{"compound": "Si substituting for Ti at the asymmetric 82° grain boundary (-1 3 -2)/(-1 0 1) in C54 TiSi2", "system": "lowest arrangement found, 2.48 antisite atoms per nm², with a the shortest axis and c the longest", "method": "RPBE", "remark": "not checked against measurements", "mean segregation energy E_seg per antisite atom referenced to a substitutional site in bulk TiSi2 (negative = favorable) [eV]": -2.00}